HSE predicts that an Au<sub>i</sub> center in m-HfO<sub>2</sub> (in its lowest form at each charge) (remark: not checked against measurements) has a lowest principal elastic dipole moment at charge +1 and E<sub>F</sub> = E<sub>v</sub> (positive sign: defect expands the lattice) of 10.9 eV, an elastic dipole P<sub>mid</sub> (intermediate eigenvalue, positive for outward expansion of the crystal), charge +1, E<sub>F</sub> = VBM of 15.0 eV and a maximum principal elastic dipole, charge +1, E<sub>F</sub> − E<sub>VBM</sub> = 0 (positive for expansion) of 22.7 eV.